| Formula | Space group | Case | Theory | Remark | Surface energy γ [J/m²] |
|---|---|---|---|---|---|
| Cd3Bi4As2 | P-1 | (001) face | r2SCAN+rVV10 | - | 0.46 |
| PbIn2S4 | Pnma | (301) face | r2SCAN+rVV10 | - | 0.63 |
| potassium orthovanadate | I-42m | (112) face | DFT-r2SCAN | - | 0.26 |
| Zr3Zn3N | Fd-3m | (110) face | r2SCAN+rVV10 | - | 2.18 |
| KAu4Sn2 | I-4c2 | (100) face | DFT-r2SCAN | - | 0.40 |
| nickel sulfate | Cmcm | (221) face | DFT-r2SCAN | - | 0.82 |
| PrZr6Sb7O24 | P1 | (001) face | DFT-r2SCAN | - | 0.78 |
| AuSbS | Pnma | (010) surface | DFT-r2SCAN | - | 0.08 |
| ZrNbGe | Pnma | (112) face | DFT-r2SCAN | - | 2.15 |
| layered perovskite K2SrTa2O7 | - | (001) face | DFT-r2SCAN | - | 0.24 |
| barium metaplumbate | Imma | (010) face | DFT-r2SCAN | - | 0.90 |
| Ag16Sn7TaTe8S16 | P1 | (110) face | r2SCAN+rVV10 | perhaps lowered by a distortion | 0.54 |